CuFe2Se4 (C2/m) / PET-OMat-S (machine-learned potential) (remark: without LO-TO splitting) / highest-frequency Γ mode without LO–TO splitting 274 cm^-1
FeRh2In3 (P4/mmm) / PBEsol (remark: not the ground state; without LO-TO splitting) / highest-frequency Γ mode without LO–TO splitting 201 cm^-1
RuMoS4Cl (P4/nmm) / vdW-DF2 (remark: without LO-TO splitting) / highest-frequency Γ mode without LO–TO splitting 464 cm^-1
ordered Sc0.2Al0.8N (Immm) / PBEsol (remark: without LO-TO splitting) / highest-frequency Γ mode without LO–TO splitting 785 cm^-1